DFT results

formula, space group, case, method, remark, ¹⁷⁷Hf isotropic hyperfine parameter a_iso [MHz], ¹⁷⁷Hf dipolar HFC A_dip (A∥ = A_iso + 2A_dip) [MHz]
monoclinic hafnium oxide, "P2_1/c, monoclinic", "Mn dopant on a Hf site (Mn_Hf), charge -1, spin 2, about C1 symmetry, nucleus: Hf with 7 O at 2.04 to 2.25 Å, 3.1 Å from the atom with the most spin", PBEsol on HSE06 geometries, hardly checked against measurements for such a metal; the isotropic part lacks core polarization, 5.74, 0.34
monoclinic HZO, "Pc, monoclinic", "H in an interstitial position (H_i), polar orthorhombic phase, Hf and Zr in alternate (001) planes, charge 0, spin 1/2, about C1 symmetry, nucleus: Hf with 7 O at 2.04 to 2.31 Å and 1 H at 2.41 Å, 3.37 Å from the atom with the most spin", DFT-HSE06, hardly checked against measurements for such a metal; this charge is never the stable one; the isotropic part lacks core polarization, -9.76, 1.16